Simulation summary

compound, space group, system, theory, result, observed
Cs2Pt3S4, Fmmm, -, HSE06, ΔHf -0.92 eV/atom, -
Li4NiMoO6, C2, -, PBE, ρ 4.31 g cm⁻³; atomisation energy per atom 4.87 eV/atom, -
LaPa2Zn9, R-3m, -, r2SCAN, ΔHf -0.21 eV/atom, -
MnBe2P2, I-42d, -, r2SCAN+rVV10, ΔHf -0.38 eV/atom, -
defect chalcopyrite HgAl2Te4, -, -, HSE06, theoretical Eg (direct) 1.89 eV, -
Rb2PuO4, I4/mmm, -, r2SCAN, ΔHf -2.46 eV/atom, -
praseodymium disilicide, I41/amd, -, r2SCAN, ΔHf -0.64 eV/atom, PrSi2 (phase not stated): formation enthalpy = -184.5 kJ/mol
TaMnB, Cmcm, -, r2SCAN, atomic volume 12.2 A^3/atom, -
LiSc2Cl6, C2/c, -, r2SCAN, magnetic moment per atom 0.00 μB per atom, -
Ti2Cr2AlC3 MAX phase, -, "double counting: fixed, kelvin: 600", "PBEsol+DMFT at 600 K with a fixed double counting, paramagnetic", charge gap of the paramagnetic DMFT solution 0.0 eV; effective mass enhancement from dynamical mean-field theory 1.6; γ per formula unit (DMFT) 19.9 mJ/(mol K²); largest dynamically screened local magnetic moment along a single axis in the paramagnetic phase (DMFT) 0.7 Bohr magnetons; largest unscreened (instantaneous) local moment along one axis within DMFT 2.07 Bohr magnetons, -
Tl2IBr, R-3m, -, r2SCAN+rVV10, bulk modulus K 20 GPa, -
CuZn2GaSe4, I-4, -, r2SCAN, O2 mass uptake (step 1) 1.1 %, -